Calculated properties

Compound  Space group  Case  Functional  Surface energy per unit area [J m⁻²]
Ti3NbAl2  P-3m1  (10-10) surface  GGA-PBEsol  2.37